DFT results

When Zn(OH)(H2O)2–TeH + H2O (aqueous Zn–Te cleavage, ZnTe cluster model) (hydrolysis in pure H₂O, 3 explicit waters in addition to the reactants) is calculated with PBE0-D3(BJ)/SMD//B3LYP-D4 (remark: this method missed its lab check; the change with temperature is unreliable; the vibrations don't confirm a saddle; the metal has fewer neighbors than in many solids, so may react far more easily than its film; the metal may hold too few waters; ωB97M-V's barriers on metals are below measured ones), the log10 of the Eyring rate constant per bond (s⁻¹) in pure water at 80 °C is 5.3 and the log10 of the Eyring rate constant per bond (s⁻¹) in pure water at 160 °C is 5.4.
When an O atom (bonded to 3 In; 3.04 Å from the defect) at an O vacancy (charge 0; the missing O was bonded to 3 In; nearest metals In at 1.6 Å, In at 2.2 Å, In at 2.6 Å, In at 2.8 Å and Ga at 3.0 Å) in amorphous indium gallium oxide with an atomic In:Ga ratio of 3:1 is calculated with r2SCAN (remark: not checked against measurements; a learned potential made the glass; with the core hole its sign may differ), the initial-state contribution to the O 1s binding energy shift from the average over O atoms in the defect-free film is 0.16 eV and the O 1s BE shift (initial state only, same atom, defective minus pristine) is 0.04 eV.
When acetic acid adsorbed on AlN(10-10), with one OH on each top Al and one H on each top N (adsorbed as the whole molecule, 1.08 per square nanometre) is calculated with RPBE-D3//r2SCAN+rVV10 (remark: not checked against measurements; the surface is metastable, as it has a lower form), the adsorption energy, defined as E(adsorbate/surface) − E(surface) − E(free adsorbate) is -0.72 eV.
We ran rev-vdW-DF2 on the band of the antisymmetric deformation of CH3 bonded to Ru (2 modes per cell) at the reacting site after the step Pt(MeCp)Me3 → Pt(MeCp)Me2* + Me* on Ru(0001), with a quarter layer of O in hcp hollows (2×2) (1.0 nm² cell) (remark: not checked against measurements; the product may have lower forms) and found that its infrared band strength per cell for out-of-plane polarisation is 0.0 km/mol.
We ran r2SCAN+rVV10 on one Na atom on free-standing pristine graphene, at 4% biaxial tension (remark: not checked against measurements) and found that its through-sheet diffusion barrier from where the atom lands is 12.31 eV.
We ran PW6B95-D3(BJ)//ωB97X-D3(BJ) on the gas-phase ligand exchange SiF4 + BCl3 → SiClF3 + BCl2F (remark: not checked against measurements) and found that its 298 K reaction enthalpy is -6.6 kJ/mol.
We ran DD-PBE0 on HSE06 geometries on Sc at the Si position adjacent to a native C interstitial (Sc(Si)–C(i)) in 4H-carborundum in #186 (4H polytype, charge 0, spin 1/2, on the quasi-cubic site of Si, about Cs symmetry, nucleus: C with 1 C at 1.29 Å, 1 Si at 1.75 Å and 1 Sc at 2.18 Å, part of the defect, 1.29 Å from the atom with the most spin) and found that its A_iso(¹³C) is 22.6 MHz, its ¹³C anisotropic hyperfine parameter b (A∥ = a + 2b) is 22.2 MHz and its Voronoi spin population of the atom is 0.225 electrons.
We ran r2SCAN+rVV10//rev-vdW-DF2 on the reaction Al(CH3)3F* + MoF5* → Al(CH3)2F* + Mo(CH3)F5* on Mo(111) (remark: this method puts whole depositions too far uphill) and found that its surface reaction energy ΔE, each adsorbate in its own cell is -0.89 eV.
We ran r2SCAN on a Zn atom (bonded to 4 O; 2.32 Å from the defect) at interstitial H (charge +1; as a hydroxyl; nearest metals Ga at 2.2 Å, Zn at 2.3 Å, Zn at 2.3 Å, Zn at 2.7 Å and Zn at 2.8 Å) in In-Ga-Zn oxide (amorphous, 1:3:6 metal atomic ratio) (remark: such values missed their lab check; a learned potential made the glass; includes a lasting rearrangement of the glass) and found that its ⁶⁷Zn C_Q is -13.9 MHz and its asymmetry ηQ of the quadrupole coupling tensor is 0.83.
We ran r2SCAN+rVV10 on As on Se's site in free-standing monolayer 1T-HfSe2 (remark: depends on the cell's size; not checked against measurements) and found that its neutral formation energy referenced to solid As and solid Se is 2.38 eV.
When SiHI2* → SiI2* + H* on N-precovered, Si-terminated Mo3Si(110) (14.8 N/nm²) (supercell area of 1.35 nm²) is calculated with RPBE//rev-vdW-DF2 (remark: the surface itself rearranges; the layer rearranges into a lower form than its reference; the layer has a lower arrangement that the search missed; counts from the reactant's rearranged layer; the top may be too high, as its layer is in a higher form than the reactant's; may include a further rebuilding of the surface; the top lies below the separated reactants or products), the activation energy (Ea) relative to the adsorbed reactant state is 0.33 eV.
We ran PBE0-D3(BJ)//ωB97X-D3(BJ) on the exchange reaction SiHCl3(g) + SiF4(g) → SiHCl2F(g) + SiClF3(g) (remark: not checked against measurements) and found that its activation enthalpy ΔH‡ at 298 K for the singlet pathway from isolated reactants is 157.6 kJ/mol.
We ran r2SCAN on interstitial O near the interface of orthorhombic Hf0.5Zr0.5O2(100) on amorphous SiO2 (0.1 Å into the orthorhombic Hf0.5Zr0.5O2 from interface 1, bonded to 2 Hf + 1 Zr at charge +1, bonded to 1 Hf + 1 Si + 1 Zr at charge -2) (remark: one site in one model; a metastable level in HSE06; the defect moves or rebonds away from this site; the same calculation in HSE06 missed its lab check) and found that its ε(0/-1) − E_VBM (orthorhombic Hf0.5Zr0.5O2) is 1.72 eV and its ε(-1/-2) − E_VBM (orthorhombic Hf0.5Zr0.5O2) is 0.81 eV.
When a missing Be atom adjacent to a missing Be atom (VBe–VBe) in wurtzite beryllium monoxide in #186 (lowest-energy structure taken separately for each charge) is calculated with r2SCAN (remark: the spin is unsure; not checked against measurements), the relaxation volume of the defect with charge -1, electron chemical potential at the VBM is 3.8 Å^3, the relaxation volume of the defect with charge -1, electron chemical potential at the CBM is -4.2 Å^3, the formation energy shift per percent of tensile biaxial (001) strain, q = -1, at EF = EV is -137 meV/%, the minimum ∂E_form/∂ε over orientations, uniaxial tension along [100] with lateral relaxation, charge state -1, Fermi level at Ev is -61 meV/% and the upper limit over orientations of the formation energy vs. tensile strain slope, uniaxial stress along [100], charge -1, Fermi energy at the valence band edge is -47 meV/%.
We ran r2SCAN-D4/SMD//B3LYP-D4 on the aqueous cleavage of the Si-O bond of Si(OH)3-OCH3 (a cluster model of deposited SiO2) by H3PO4 (3 further explicit waters, etchant at 1 mol/L, associative path) (remark: this method missed its lab check) and found that its activation free energy at 25 °C (largest rise from the reactants or any earlier minimum) is 55.0 kJ/mol and its log10 of the pseudo-first-order Eyring rate constant per bond in s⁻¹ at 25 °C and 1 mol/L etchant is 3.2.
When the band of the umbrella of CH3 bonded to C (mixed with the bend of CH bonded to two C and O; 5 modes per cell) at the reacting site after the step O-SiMe3* + [AlMe2(OiPr)]2 → O-Al2Me3(OiPr)2* + SiMe4 (earlier: SiMe3(NMe2) binds at O-H and loses NMe2 as HNMe2) on α-cristobalite SiO2(101) with 4.9 single silanols per nm² (1.6 nm² cell) is calculated with r2SCAN+rVV10 (remark: not checked against measurements; the product may have lower forms), the infrared band strength per cell for out-of-plane polarisation is 21 km/mol.